Si(001)–SiO2 interface, O atom (bonded to 1 P at 1.61 Å and 1 Si at 1.61 Å with an angle of 173°; bonded to the added P; 3.8 Å into the amorphous SiO2 from the interface) at a Si dangling bond (backed by three O) with P in place of the Si (charge 0; 3.1 Å into the amorphous SiO2 from the interface) in a stack; HSE (remark: one small model of the interface); ground-state O partial charge from intrinsic atomic orbitals: -0.88 e
Si44N62H26 supercell representing amorphous SiN:H with 20 at% H, one Xe atom; transition-state theory on r²SCAN+rVV10 (remark: not checked against measurements; the glass is a bond-switching model; uncertain by an order of magnitude or more; a real film may be far more permeable); dilute-gas permeability at 25 °C (log10 of the value in mol/(m s Pa), median of 5 cells): -115.3; dilute-gas permeability at 200 °C (log10 of the value in mol/(m s Pa), median of 5 cells): -78.2; dilute-gas permeability at 400 °C (log10 of the value in mol/(m s Pa), median of 5 cells): -59.3
wz-AlN containing Mg and Hf at overall cation-site fractions of 25% and 25%, with both dopants limited to every other (0001) cation layer, stress-free, Al24Mg12Hf12N48 cell, single domain; GGA-PBEsol (remark: not checked against measurements); elastic stiffness C11: 260 GPa; elastic stiffness C12: 118 GPa; elastic stiffness C13: 117 GPa; elastic stiffness C33: 178 GPa; elastic stiffness C44: 73 GPa
gas-phase reaction SiF3Cl → SiF3 + Cl; a collision-limit estimate on r²SCAN-D4//PBE0-D3(BJ) (remark: not checked against measurements); log10 k∞ (s⁻¹), upper bound, 200 °C: -35.8; log10 k∞ (s⁻¹), upper bound, 300 °C: -26.5; log10 k∞ (s⁻¹), upper bound, 400 °C: -20.1
Al_Ti defect 4.7 Å beneath the Si-terminated (111) surface of C54-TiSi2, axes a < b < c; rev-vdW-DF2 (remark: the clean surface is partly reconstructed); height of the aluminum atom over the uppermost atoms of the pristine surface: -4.80 Å; displacement Δr of Al from its nominal lattice site: 0.12 Å; shortest Al–Si distance: 2.54 Å; shortest Al–Ti distance: 3.09 Å; net charge on aluminum (Bader partitioning): 1.55 e; maximal displacement magnitude among host atoms: 0.13 Å
trigonal FOY, Mo_{i} center; DD-RSH-CAM (remark: a lower state may be missing; this method missed its lab check on levels); zero-phonon line for electron capture in charge state +3: 5.07 eV; relaxation energy for electron capture in charge state +3: 1.04 eV; mean phonon energy Eph for capture of an electron by the +3 charge state: 63 meV; lower bound on the Huang–Rhys factor S for electron capture in charge state +3: 16.4; classical electron capture barrier ΔEb (initial charge +3): 3.90 eV; photoluminescence peak energy for radiative recombination of a conduction-band electron with the defect in charge state +3: 4.03 eV
methyl-functionalized amorphous SiO2 (model of SiOCH) with 2.8 Si-CH3/nm² and 1.4 OH/nm², reaction O-[C3H9Si]* + AlCl3 → O-AlCl2* + [C3H9Si]Cl at a full inhibitor layer of (dimethylamino)trimethylsilane (bound by SiMe3(NMe2) + H* → SiC3H9* + C2H7N; 0.7 per nm²), 1.45 nm² cell; r²SCAN+rVV10 (remark: one patch of a glass that a learned potential made; the slab may have a lower form); reacting Si···Cl separation at the transition state: 2.61 Å; reacting Al···O separation at the transition state: 1.80 Å; reacting Si···O separation at the transition state: 2.34 Å; reacting Al···Cl separation at the transition state: 2.17 Å
D03 AlCu3, r2SCAN structure; HSE06 + Boltzmann transport with a constant relaxation time (remark: the same calculation in r2SCAN missed its lab check on Hall coefficients for a constant mean free path; the lattice has imaginary phonons at 295 K in one or more functionals); ordinary low-field Hall coefficient RH at 295 K (negative for electrons): 0.181 ×10⁻¹⁰ m³/C
Si at the bcc Mo Σ5(001) twist boundary, 1.01 solute atoms per nm²; GGA-PBEsol (remark: the same calculation in r2SCAN missed its lab check); energy change on moving the solute from its most stable bulk Mo site to the most stable segregation site (negative if bound): -0.80 eV
gas-phase reaction Hf(OMe)3(OtBu) → Hf(OMe)2(OtBu) + OMe; a collision-limit estimate on CCSD(T)//PBE0-D3(BJ) (remark: not checked against measurements); log10 k∞ (s⁻¹), upper bound, 200 °C: -34.6; log10 k∞ (s⁻¹), upper bound, 300 °C: -24.9; log10 k∞ (s⁻¹), upper bound, 400 °C: -18.2
Ga0.75Sc0.25N:In (8.33 cat%), layered hexagonal structure with the layers fixed flat, stress-free, one quasi-random Ga32Sc12In4N48 cell; r²SCAN (remark: not checked against measurements); unit-cell edge length a: 3.451 Å; c-axis length: 4.633 Å
4H-CSi, Be_{C} center, 4H polytype, quasi-cubic (k) C site, charge +4, Be relaxed off the site, like an interstitial beside a vacancy, no free-carrier scattering, averaged over directions; HSE06 (partly with r²SCAN force constants) + T-matrix and Boltzmann transport (remark: the same calculation in r2SCAN missed its lab check on dopants that give free carriers; the defect's scattering is probably a little low; from a small supercell, whose images affect the defect strongly); phonon thermal conductivity at 300 K and a defect density of 1 × 10¹⁷ cm⁻³: 469 W/(m·K); lattice thermal conductivity κL (300 K, 1e18 defects/cm³): 453 W/(m·K); κ_lat(300 K) at a defect concentration of 1×10¹⁹ cm⁻³: 363 W/(m·K); 300 K lattice thermal conductivity at a defect density of 1E20 cm-3: 198 W/(m·K)